Computed values

| crystal | case | method | remark | log10 of the equilibrium fractional coverage by the intact molecule, ignoring reactions (250 °C) |
|---|---|---|---|---|
| non-crystalline Ta2O5 with 4.7 surface OH groups per square nanometer | Mo(CO)6 adsorbed, 1.27 nm² supercell, gas pressure 10 Pa | transition-state theory on ωB97M-V//r²SCAN+rVV10 | not checked against measurements; one patch of a glass that a learned potential made; the slab has a lower form | -5.9 |